crystal; space group; case; method; result
K24Bi7AuCl48; P-1; -; HSEsol; computed energy band gap 1.87 eV
BaCu3O4; Cmmm; (131)-oriented surface; r²SCAN+U+rVV10; surface energy σ 1.06 J m⁻²